ordered PbCdS1.5Te0.5 (Cm), +1.6% uniaxial deformation along [010] by HSE06 -> calculated Eg 1.29 eV